Formula & Symmetry & Case & Functional & Remark & Result \\
\hline
ordered MgIn4.5Ga0.5 & No. 123 & Sn_{In} (site 1 of 4), Sn doping level: 5.56% & vdW-DF2 & - & density of states N(E) averaged over approximately E_F ± 0.4 eV 0.436 states/eV per atom \\
Pt5S4Se3Te3 & P1 & neutral Se vacancy (site 1 of 3), 30-atom cell & rVV10 & - & density of states N(E) averaged over approximately E_F ± 0.4 eV 0.332 states/eV per atom \\
Hf7C2N5 & No. 139 & - & rSCAN & - & density of states N(E) averaged over approximately E_F ± 0.4 eV 0.235 states/eV per atom \\
Sc4As3S & No. 65 & As_{i}^{0}, supercell size: 32 atoms & optB88-vdW & - & density of states N(E) averaged over approximately E_F ± 0.4 eV 0.261 states/eV per atom \\
Ta2CrSe4Te2 & No. 156 & - & rVV10 & not the ground state; doubtful & density of states N(E) averaged over approximately E_F ± 0.4 eV 0.660 states/eV per atom \\
Ba6RhSb2 & No. 157 & V_{Ba}^{0} (12-fold site), supercell size: 27 atoms & rev-vdW-DF2 & - & density of states N(E) averaged over approximately E_F ± 0.4 eV 0.690 states/eV per atom \\
Ni4Si & I4/m & Zn substituting for Ni, 4.17% Zn & DFT (PBEsol) & - & density of states N(E) averaged over approximately E_F ± 0.4 eV 1.054 states/eV per atom \\
Mg2AgGa8 & No. 123 & Ag_{Ga}^{0} (site 2 of 3), supercell size: 33 atoms & HSE03 & - & density of states N(E) averaged over approximately E_F ± 0.4 eV 0.320 states/eV per atom \\
La2Au3GaAl4 & C222 & Lu substituting for La, 1 in 6 & AM05 & - & density of states N(E) averaged over approximately E_F ± 0.4 eV 0.435 states/eV per atom \\
Zr2NiZn3 & P63/mmc & - & DFT (PBEsol) & - & density of states N(E) averaged over approximately E_F ± 0.4 eV 0.872 states/eV per atom; Voigt–Reuss–Hill shear modulus 76.34 GPa; VRH-averaged elastic modulus E 192.3 GPa; C11 221.7 GPa; C12 88.52 GPa; C13 81.28 GPa \\
La6IrP2Se3 & No. 2 & - & SOGGA & - & density of states N(E) averaged over approximately E_F ± 0.4 eV 0.536 states/eV per atom \\
Nb3Mo5 & No. 229 & V_{Mo}^{0} (next to 2 Mo and 6 Nb), supercell size: 32 atoms & v2-sregTM & - & density of states N(E) averaged over approximately E_F ± 0.4 eV 0.680 states/eV per atom \\
Hf8CN7 & No. 10 & V_{N}^{0} (site 4 of 5), supercell size: 32 atoms & hybrid DFT (HSE06) & - & density of states N(E) averaged over approximately E_F ± 0.4 eV 0.199 states/eV per atom \\
SrMg2ScAu4 & No. 166 & V_{Sr}^{0}, supercell size: 32 atoms & SCAN & - & density of states N(E) averaged over approximately E_F ± 0.4 eV 0.525 states/eV per atom \\
Mg12Ag2AlGa & Cmmm & - & DFT (LDA) & - & density of states N(E) averaged over approximately E_F ± 0.4 eV 0.385 states/eV per atom \\
La2Ni3GaGe4 & No. 115 & Ge_{Ni}^{0} (4-fold site), supercell size: 30 atoms & DFT (PBEsol) & - & density of states N(E) averaged over approximately E_F ± 0.4 eV 0.359 states/eV per atom \\